Calculated properties

MACE-MPA-0 (machine-learned potential) gives a copper-for-magnesium substitution (next to 12 Co, 3 Mg and 1 Nb) in trigonal Co8 Mg3 Nb1 (space group P3m1, #156) (1 in every 9 substituted) a substitution energy of 0.49 eV. LDA gives Sb substituting for As (site 3 of 3) in Ga7P2As5 (space group I-4m2) (1 in 10) (remark: doubtful: it includes the strain energy of another functional's geometry) a substitution energy of 0.59 eV. r2SCAN+rVV10 gives a phosphorus-for-sulfur substitution (site 1 of 5) in triclinic S5 Se5 Sn3 Zr2 (space group P1, #1) (1 in every 10 substituted) a substitution energy of 2.17 eV. HSE06 gives Bi substituting for Ge in wurtzite-stannite Cu2CdGeS4 (space group Pmn21) (1 in 4) (remark: doubtful: it includes the strain energy of another functional's geometry) a substitution energy of 2.05 eV. PET-OMAD-S (machine-learned potential) predicts that a copper-for-magnesium substitution in rhombohedral Mg1 Sr2 Zn1 (space group R3m, #160) (1 in every 7 substituted) has a substitution energy of -0.25 eV. SCAN+rVV10 predicts that an antimony-for-tellurium substitution in rhombohedral Ge7 S2 Se4 Te1 (space group R3m, #160) (1 in every 4 substituted) (remark: doubtful: it includes the strain energy of another functional's geometry) has a substitution energy of 0.61 eV. PET-OMAD-S (machine-learned potential) predicts that an arsenic-for-niobium substitution in D022 niobium trialuminide (1 in every 9 substituted) has a substitution energy of 3.03 eV. r2SCAN predicts that a molybdenum-for-vanadium substitution (site 2 of 2) in orthorhombic B6 Nb1 V4 (space group Cmmm, #65) (1 in every 16 substituted) (remark: doubtful: it includes the strain energy of another functional's geometry) has a substitution energy of 0.67 eV. OFR2 predicts that a tungsten-for-titanium substitution (8-fold site) in hexagonal Ge3 Ti5 (space group P6₃/mcm, #193) (1 in every 20 substituted) (remark: doubtful: it includes the strain energy of another functional's geometry) has a substitution energy of 1.05 eV. r2SCAN+SOC predicts that an yttrium-for-calcium substitution (next to 6 Ca and 8 Pd) in tetragonal Ca3 La1 Pd4 (space group P4/mmm, #123) (1 in every 12 substituted) (remark: doubtful: it includes the strain energy of another functional's geometry) has a substitution energy of -0.63 eV. PBEsol gives a chlorine-for-nitrogen substitution in cubic copper(I) tetracyanoborate (space group P4̄3m, #215) (1 in every 16 substituted) a substitution energy of 2.93 eV. OFR2 gives an iron-for-tantalum substitution in trigonal tantalum disilicide (space group P3₂12, #153) (1 in every 9 substituted) (remark: doubtful: it includes the strain energy of another functional's geometry) a substitution energy of 1.82 eV. r2SCAN gives a zinc-for-manganese substitution in orthorhombic Mn1 N3 Sr3 (space group Cmcm, #63) (1 in every 4 substituted) a substitution energy of 1.77 eV. SevenNet-l3i5 (machine-learned potential) gives Pt substituting for In in zinc-blende InAs (space group F-43m) (1 in 16) a substitution energy of 0.68 eV. PET-OMat-S (machine-learned potential) predicts that Al substituting for Sn in HgSnBi2 (space group Fm-3m) (1 in 8) has a substitution energy of 0.17 eV. r2SCAN+rVV10 gives an indium-for-copper substitution in Cu3Au-type PdCu₃ (1 in every 24 substituted) (remark: doubtful: it includes the strain energy of another functional's geometry) a substitution energy of -0.70 eV. vdW-DF3-opt2 gives Pt substituting for Al (site 1 of 2) in D022 VAl3 (space group I4/mmm) (1 in 27) a substitution energy of -0.14 eV. PBEsol predicts that an antimony-for-silicon substitution in trigonal Co3 Si2 (space group P3̄m1, #164) (1 in every 12 substituted) has a substitution energy of 2.40 eV. PBEsol predicts that Y substituting for Ag in AgInTe2 (space group I-42d) (1 in 8) (remark: doubtful) has a substitution energy of -0.61 eV. r2SCAN predicts that an iodine-for-selenium substitution (site 1 of 2) in rhombohedral Mo2 S3 Se1 (space group R3m, #160) (1 in every 6 substituted) (remark: doubtful: it includes the strain energy of another functional's geometry) has a substitution energy of 1.91 eV. HSE06 predicts that a cadmium-for-zinc substitution in tetragonal Ge2 Rh4 Zn1 (space group P4/mmm, #123) (1 in every 4 substituted) has a substitution energy of 1.64 eV. r2SCAN+rVV10 gives As substituting for S (site 1 of 3) in La3MnGaS7 (space group P63) (1 in 14) (remark: not the ground state) a substitution energy of 3.15 eV. rev-vdW-DF2 gives an aluminum-for-arsenic substitution in hexagonal As1 La1 Pt1 (space group P6₃/mmc, #194) (1 in every 12 substituted) (remark: doubtful: it includes the strain energy of another functional's geometry) a substitution energy of 0.86 eV. r2SCAN+SOC predicts that Al substituting for In in InB4P5 (space group Imm2) (1 in 5) (remark: doubtful: it includes the strain energy of another functional's geometry) has a substitution energy of -1.55 eV. MACE-MPA-0 (machine-learned potential) gives a silicon-for-carbon substitution (next to 5 Hf and 1 Mo) in triclinic C4 Hf3 Mo1 (space group P1̄, #2) (1 in every 16 substituted) a substitution energy of 3.08 eV. r2SCAN gives a niobium-for-titanium substitution (site 4 of 4) in tetragonal C1 N4 Ti8 (space group P4̄m2, #115) (1 in every 16 substituted) a substitution energy of 0.71 eV. r2SCAN+D4 gives Bi substituting for Sb in In3AlP3Sb (space group Pm) (1 in 4) a substitution energy of 0.62 eV. PBEsol gives a zirconium-for-titanium substitution (site 1 of 2) in trigonal Ba1 O9 Sr2 Ti3 (space group P3̄m1, #164) (1 in every 6 substituted) a substitution energy of -0.42 eV. r2SCAN+SOC gives a barium-for-lanthanum substitution in tetragonal Ge2 La1 Mg1 Rh1 (space group I4̄m2, #119) (1 in every 5 substituted) a substitution energy of 1.59 eV. r2SCAN gives a bismuth-for-tantalum substitution in alpha-tantalum hemicarbide (1 in every 18 substituted) a substitution energy of 5.67 eV. PBEsol predicts that an aluminum-for-cadmium substitution in monoclinic Ag2 Cd1 Se4 Sn1 (space group Pm, #6) (1 in every 4 substituted) has a substitution energy of -1.20 eV. r2SCAN gives Sb substituting for Sn (site 3 of 3) in Mg6Sn5Bi (space group C2/m) (1 in 10) a substitution energy of -0.11 eV.